- free-standing (001) slab of tetragonal (P42/nmc) Hf₀.₅Zr₀.₅O₂ with 6 cation layers, Miller indices referred to a 3.6 × 3.6 × 5.2 Å cell, alternating Hf and Zr planes, under -3% biaxial strain, clean surfaces: r²SCAN+rVV10 (remark: not checked against measurements) bulk stress σ_xx at the same strain (x along the 4.91 Å in-plane cell edge, tension positive) -20.02 GPa, transverse in-plane stress in an equally strained bulk crystal (⊥ to the cell's 4.91 Å side, tension taken as positive) -19.99 GPa, in-plane shear stress along the 4.91 Å cell axis (absolute value, bulk reference at the same strain) 0.05 GPa, surface stress f_xx (x along the 4.91 Å cell edge, tensile > 0) 3.92 N/m, surface stress in the in-plane direction orthogonal to the 4.91 Å edge of the surface cell (positive values tensile) 3.98 N/m, shear surface stress along the 4.91 Å cell edge (absolute value) 5.80 N/m